Simulation summary

| Crystal | Space group | System | Functional | Remark | Result |
|---|---|---|---|---|---|
| alpha-quartz SiO2 | P3221 | Ir_i center, M_tot = 2 μ_B at q = +1, M_tot = 1 μ_B at q = 0, metastable state at q = +1 | HISS + one-dimensional multiphonon theory with HSE06 coupling | from an extrapolated curve; other routes probably dominate; depends on where the coupling is taken; such values missed their lab check badly, and real capture can be far faster | direct MPE electron capture cross section at 300 K (initial charge +1) 1.1e-20 cm² |
| monoclinic hafnium oxide | P2_1/c, #14 | Hf-site Tc, net spin 1 μB at charge -4 and 0 μB at charge -5 | HSE06 + one-dimensional multiphonon theory | one charge is never the lowest (negative U); the repulsion is overstated; such values missed their lab check badly, and real capture can be far faster | direct MPE electron capture cross section at 300 K (initial charge -4) 6.7e-22 cm²; direct MPE electron capture cross section at 150 K (initial charge -4) 7e-24 cm²; direct MPE electron capture cross section at 450 K (initial charge -4) 5.4e-21 cm²; Cn (300 K, direct multiphonon capture, defect charge q = -4 before capture) 6.2e-15 cm³/s; Ea of the electron capture cross section around 300 K, defect initially in charge state -4 0.15 eV |
| zinc-blende SiGe | F-43m | vacancy of Ge next to interstitial F, an ordered alloy, net spin 2 μB at charge -1 and 1 μB at charge -2 | HSE06 + one-dimensional multiphonon theory | the spin is unsure; such values missed their lab check badly, and real capture can be far faster | direct MPE electron capture cross section at 300 K (initial charge -1) 8.2e-17 cm²; direct MPE electron capture cross section at 150 K (initial charge -1) 3.1e-17 cm²; direct MPE electron capture cross section at 450 K (initial charge -1) 1.1e-16 cm²; Cn (300 K, direct multiphonon capture, defect charge q = -1 before capture) 1.7e-09 cm³/s; Ea of the electron capture cross section around 300 K, defect initially in charge state -1 0.03 eV |
| w-AlN | - | Si_N center, spin magnetic moments of 2 and 3 μB in charge states +3 and +2, respectively | HSE06 + one-dimensional multiphonon theory | one charge is never the lowest (negative U); the spin is unsure; a lower electronic state was found; one vibration describes it poorly; the repulsion is overstated; such values missed their lab check badly, and real capture can be far faster | direct NMP hole capture cross section, 300 K, charge state +2 3.2e-19 cm²; direct NMP hole capture cross section, 150 K, charge state +2 8e-21 cm²; direct NMP hole capture cross section, 450 K, charge state +2 1.7e-18 cm²; hole capture coefficient Cp at 300 K by direct multiphonon capture, initial charge state +2 3e-12 cm³/s; thermal activation energy of σp near 300 K, hole capture by the defect in charge state +2 0.12 eV |
| Si-I | - | Cd_i center, M_tot = 1 μ_B at q = +1, M_tot = 0 μ_B at q = 0, metastable state at q = +1 | r2SCAN + one-dimensional multiphonon theory with HSE06 coupling | one charge is never the lowest (negative U); one vibration describes it poorly; one charge would lose its carrier to a band; such values missed their lab check badly, and real capture can be far faster | direct NMP hole capture cross section, 300 K, charge state 0 9.4e-21 cm² |
| Si2N2O | Cmc21 | Vac_O center, spin magnetic moments of 1 and 0 μB in charge states -1 and -2, respectively | HSE06 + one-dimensional multiphonon theory | a lower electronic state was found; depends on where the coupling is taken; such values missed their lab check badly, and real capture can be far faster | direct MPE electron capture cross section at 300 K (initial charge -1) 3e-22 cm²; direct MPE electron capture cross section at 150 K (initial charge -1) 2.1e-24 cm²; direct MPE electron capture cross section at 450 K (initial charge -1) 3.5e-21 cm²; Cn (300 K, direct multiphonon capture, defect charge q = -1 before capture) 5.2e-15 cm³/s; Ea of the electron capture cross section around 300 K, defect initially in charge state -1 0.17 eV |
| InGaZnO4 | P2/m | S on O's site, with its cations ordered, on the O site with 2 Ga + 2 Zn neighbours at a mean 2.03 Å, net spin 1 μB at charge +1 and 0 μB at charge 0, in a metastable form at charge 0 | r2SCAN + one-dimensional multiphonon theory with HSE06 coupling | one charge is never the lowest (negative U); from an extrapolated curve; such values missed their lab check badly, and real capture can be far faster | direct NMP hole capture cross section, 300 K, charge state 0 7e-16 cm² |
| β-Si3N4 | - | Sb_N center, on N bonded to 3 Si at 1.74 Å on average, magnetization 0 μB per cell at charge -2 and 1 μB per cell at charge -3 | DD-r2SCAN + one-dimensional multiphonon theory with HSE06 coupling | it has rearranged away from the named sites; one charge is never the lowest (negative U); the repulsion is overstated; depends on where the coupling is taken; such values missed their lab check badly, and real capture can be far faster | direct MPE electron capture cross section at 300 K (initial charge -2) 3.1e-19 cm² |